First-principles data

With DFT (PBEsol), we obtain for NiPt2CoSi2 (R3m) (+1.5% biaxial strain in the (0001) plane) an average DOS within approximately ±0.2 eV of the Fermi level of 0.339 states/eV per atom, an energy relative to the unstrained structure of 4.336 meV atom⁻¹ and an average in-plane stress (tensile positive) of 3.330 GPa.